Simulation summary

methylated amorphous SiO2 (a model of SiOCH), with 2.8 Si-CH3 and 1.4 OH per nm², reaction [CHO2]* + Ru(tmm)(CO)3 → [CHO2]Ru(tmm)(CO)2* + CO (Ru(tmm)(CO)3 = tricarbonyl(trimethylenemethane)ruthenium) at a full inhibitor layer of HCOOH (bound by HCOOH + OH* → CHO2* + H2O; 1.4 per nm²), 1.45 nm² cell, gas at 10 Pa by transition-state theory on r²SCAN+rVV10 (remark: not checked against measurements; an unconfirmed saddle; one patch of a glass that a learned potential made; the slab may have a lower form; with estimated vibrations) -> log10 of the frequency factor for reaction of the adsorbed molecule in s⁻¹ at 250 °C 13.1, log10 of the surface reaction rate constant relative to the adsorbed state, k in s⁻¹, T = 250 °C -5.7
amorphous InGaZnO₄ surface bearing 6.9 OH groups per nm², reaction MoO2Cl2 → MoO2Cl* + Cl* at a full inhibitor layer of aniline (bound by aniline + OH* → C6H6N* + H2O; 4.3 per nm²), less one molecule per cell,, 1.16 nm² periodic slab, gas held at 10 Pa by transition-state theory on r²SCAN+rVV10 (remark: not checked against measurements; one patch of a glass that a learned potential made; the slab has a lower form; with estimated vibrations) -> log10 of the frequency factor for reaction of the adsorbed molecule in s⁻¹ at 400 °C 13.2, log10 of the surface reaction rate constant relative to the adsorbed state, k in s⁻¹, T = 400 °C 5.4